Compound & Method & Remark & Result \\
\hline
Σ5 (310)[001] symmetric tilt grain boundary in rock-salt HfN & r2SCAN & a lower structure may exist & min. Hf-Hf interatomic distance, d_min 2.97 Å; minimum Hf-N distance 2.13 Å; min. N-N interatomic distance, d_min 3.00 Å \\
the (21-33) twin boundary in hcp Hf & r2SCAN & - & min. Hf-Hf interatomic distance, d_min 2.91 Å \\